DFT results

| crystal | system | method | remark | intrinsic-atomic-orbital (IAO) charge of N (ground state) [e] |
|---|---|---|---|---|
| SiO2/Si3N4 interface | N atom (bonded to 2 Si at 1.63 Å with an angle of 121°; 3.8 Å from the defect's centre; 3.4 Å into the amorphous Si3N4 from the interface) at a Si dangling bond (backed by three N) with B in place of the Si (charge -2; 6.6 Å into the amorphous Si3N4 from the interface) in a stack | DFT-HSE06 | one small model of the interface; its carriers may lie in a trap of the stack's own | -1.20 |
| amorphous SiO2 on amorphous InGaZnO4 | added N atom (bonded to 1 Si at 1.78 Å, 1 Zn at 2.04 Å and 2 In at 2.07 to 2.13 Å; 1.3 Å into the amorphous InGaZnO4 from the interface) at an O vacancy with 2 N in place of 2 O beside it (charge 0; 1.0 Å into the amorphous InGaZnO4 from the interface) in a stack | DFT-HSE06 | one small model of the interface; includes a wider rearrangement of the stack | -1.17 |
| pseudomorphic Al0.25Ga0.75N/GaN(0001) | N atom (bonded to 3 Ga at 1.86 to 2.02 Å and 1 Al at 1.91 Å; 3.2 Å from the defect's centre; 1.7 Å into the Al0.25Ga0.75N from the interface at the N face (000-1) of GaN) at an N vacancy (charge +3; 1.6 Å into the Al0.25Ga0.75N from the interface at the N face (000-1) of GaN) in a stack | DFT-HSE06 | one small model of the interface; the alloy is an ordered stand-in | -0.89 |
| SiO2/GaN system (polar GaN orientations) | N atom (bonded to 1 O at 1.49 Å and 2 Ga at 1.94 to 1.95 Å; bonded to the added O; 1.0 Å into the GaN from the interface at the Ga face (0001) of GaN) at a Ga dangling bond (backed by three N) with added O (charge +1; 0.3 Å into the GaN from the interface at the Ga face (0001) of GaN) in a stack | DFT-HSE06 | one small model of the interface | -0.49 |